Computed values

With DFT (LDA), we obtain for hexagonal WC (space group No. 187) a density of electronic states g(E) within roughly 0.2 eV on either side of the Fermi level of 0.150 states/eV per atom and a Fermi-surface average of v_F of 5.349 10⁵ m/s. With DFT-PBEsol, we obtain for orthorhombic AlGaNAs (space group No. 25) a formation enthalpy of -0.36 eV atom⁻¹.